DFT results

Formula, System, Method, Remark, Result
amorphous In-Ga-Zn-O (In:Ga:Zn = 4:1:1), "In atom (bonded to 5 O; to 6 O without the defect; 2.44 Å from the defect) at an O vacancy (charge +2; the missing O was bonded to 3 In and 1 Zn; nearest metals In at 2.4 Å, In at 2.4 Å, In at 2.5 Å, Zn at 2.5 Å and Zn at 3.2 Å)", r2SCAN, "such values missed their lab check, which had only other elements; a learned potential made the glass", ¹¹⁵In quadrupole coupling C_Q (eQV_zz/h) -103 MHz; quadrupolar asymmetry parameter ηQ 0.61
amorphous In-Ga-Zn-O (In:Ga:Zn = 2:2:1), "In atom (bonded to 6 O at 2.07 to 2.44 Å), defect-free, quenched sample 2", LAK on r2SCAN geometries, "such values missed their lab check, which had only other elements; a learned potential made the glass", ¹¹⁵In quadrupole coupling C_Q (eQV_zz/h) 226 MHz
amorphous In-Ga-Zn-O (In:Ga:Zn = 10:1:1), "In atom (bonded to 4 O; to 6 O without the defect; 2.49 Å from the defect) at interstitial H (charge -1; as a hydroxyl; nearest metals In at 2.4 Å, In at 2.5 Å, In at 2.6 Å, In at 2.7 Å and In at 2.9 Å)", HSE06 on r2SCAN geometries, "such values missed their lab check, which had only other elements; a learned potential made the glass; the structure isn't a minimum in HSE06; it may ionize in a larger cell; metals trap two of the electrons, and in HSE06 such forms are almost never as stable as charge +1; includes a lasting rearrangement of the glass", ¹¹⁵In quadrupole coupling C_Q (eQV_zz/h) 120 MHz
amorphous In-Ga-Zn-O (In:Ga:Zn = 1:1:4), "In atom (bonded to 5 O at 2.07 to 2.22 Å), defect-free, quenched sample 2", r2SCAN, "such values missed their lab check, which had only other elements; a learned potential made the glass", ¹¹⁵In quadrupole coupling C_Q (eQV_zz/h) 196 MHz; quadrupolar asymmetry parameter ηQ 0.09
amorphous InZnO_x (In/Zn = 1/1), "In atom (bonded to 5 O at 2.05 to 2.17 Å), defect-free, quenched sample 2", r2SCAN with semicore states, "such values missed their lab check, which had only other elements; a learned potential made the glass", ¹¹⁵In quadrupole coupling C_Q (eQV_zz/h) 193 MHz
amorphous InGaO_x (In/Ga = 1/2), "In atom (bonded to 4 O and 1 H; to 5 O without the defect; 1.98 Å from the defect) at interstitial H (charge -1; as H on metal; nearest metals In at 1.8 Å, In at 2.0 Å, Ga at 2.8 Å, In at 3.0 Å and In at 3.6 Å)", HSE06 on r2SCAN geometries, "such values missed their lab check, which had only other elements; a learned potential made the glass; usually not the lowest form at this charge; includes a lasting rearrangement of the glass", ¹¹⁵In quadrupole coupling C_Q (eQV_zz/h) -188 MHz
amorphous InGaZnO4 (cooled at 3 K/ps), "In atom (bonded to 5 O; 3.69 Å from the defect) at an O vacancy (charge +2; the missing O was bonded to 1 In, 1 Ga and 2 Zn; nearest metals Ga at 1.9 Å, In at 2.1 Å, Zn at 2.5 Å, Zn at 2.5 Å and In at 3.7 Å)", LAK on r2SCAN geometries, "such values missed their lab check, which had only other elements; a learned potential made the glass", ¹¹⁵In quadrupole coupling C_Q (eQV_zz/h) 314 MHz
amorphous In-Ga-Zn-O (In:Ga:Zn = 3:1:2), "In atom (bonded to 5 O; to 6 O without the defect; 2.29 Å from the defect) at an O vacancy (charge +2; the missing O was bonded to 4 In; nearest metals In at 2.0 Å, In at 2.3 Å, In at 2.4 Å, In at 2.4 Å and Ga at 3.3 Å)", r2SCAN, "such values missed their lab check, which had only other elements; a learned potential made the glass; includes a lasting rearrangement of the glass", ¹¹⁵In quadrupole coupling C_Q (eQV_zz/h) 187 MHz; quadrupolar asymmetry parameter ηQ 0.71
amorphous In-Ga-Zn oxide (In:Ga:Zn = 3:2:1), "In atom (bonded to 4 O; to 5 O without the defect; 2.62 Å from the defect) at an O vacancy holding two H (charge +2; as one H on metal and a hydroxyl; the missing O was bonded to 2 In and 1 Zn; nearest metals In at 1.9 Å, Zn at 2.3 Å, In at 2.6 Å, Ga at 2.9 Å and Ga at 3.3 Å)", r2SCAN, "such values missed their lab check, which had only other elements; a learned potential made the glass", ¹¹⁵In quadrupole coupling C_Q (eQV_zz/h) 204 MHz; quadrupolar asymmetry parameter ηQ 0.79
amorphous In-Ga-Zn-O (In:Ga:Zn = 1:2:1), "In atom (with a share of the trapped electrons; neighbours O at 2.11, 2.19, 2.34 and 2.43 Å; H at 2.22 Å; nearest metal Ga at 2.60 Å; 2.13 Å from the defect) at an O vacancy holding one H (charge -1; as H on metal; the missing O was bonded to 1 In, 1 Ga and 1 Zn; nearest metals Ga at 1.7 Å, In at 2.1 Å, Zn at 2.5 Å, Ga at 2.9 Å and Ga at 3.1 Å)", HSE06 on r2SCAN geometries, "such values missed their lab check, which had only other elements; a learned potential made the glass; it may ionize in a larger cell; metals trap two of the electrons, and in HSE06 such forms are almost never as stable as charge +1", ¹¹⁵In quadrupole coupling C_Q (eQV_zz/h) -400 MHz; quadrupolar asymmetry parameter ηQ 0.32
amorphous InGaO_x (In/Ga = 3/1), "In atom (bonded to 6 O; 3.90 Å from the defect) at interstitial H (charge +1; as a hydroxyl; nearest metals In at 2.6 Å, In at 2.7 Å, In at 2.8 Å, In at 2.9 Å and In at 3.0 Å)", HSE06 on r2SCAN geometries, "such values missed their lab check, which had only other elements; a learned potential made the glass; includes a lasting rearrangement of the glass", ¹¹⁵In quadrupole coupling C_Q (eQV_zz/h) -249 MHz
amorphous InZnO_x (In/Zn = 2/1), "In atom (bonded to 5 O; to 6 O without the defect; 2.59 Å from the defect) at an O vacancy holding two H (charge +2; as one H on metal and a hydroxyl; the missing O was bonded to 4 In; nearest metals In at 2.1 Å, In at 2.2 Å, In at 2.7 Å, In at 3.1 Å and In at 3.5 Å)", LAK on r2SCAN geometries, "such values missed their lab check, which had only other elements; a learned potential made the glass; the sign means little, as η is near 1", ¹¹⁵In quadrupole coupling C_Q (eQV_zz/h) -159 MHz